compound & system & theory & remark & result \\
\hline
zircon (ZrSiO$_4$) & complex of an O vacancy and an Al substitutional on Si, charge +1, atom: Al with 4 O at 1.71 to 1.97 Å, part of the defect & HSE06 ΔSCF on r2SCAN geometries & such values missed their lab check, which had only other elements & Al 2p XPS chemical shift vs. Al on the Si site (q = -1) 1.39 eV \\
regular In–O bond near the Al$_2$O$_3$/cation-terminated In$_{0.5}$Ga$_{0.5}$As(001) interface & 0.5 Å into the amorphous Al2O3 from interface 1, the upper cation-terminated (001) face of In0.5Ga0.5As against Al2O3, total charge 0, reaction: among the atoms of In-O + HF, a step that breaks In-O and F-H and forms O-H & HISS + transition-state theory with a kT/h prefactor & one path at one site in one model; a more direct path may be much lower; not checked against measurements & base-10 logarithm of the reverse rate constant (s⁻¹) including zero-point energy at 125 °C -1.4; base-10 logarithm of the reverse rate constant (s⁻¹) including zero-point energy at 400 °C 4.7 \\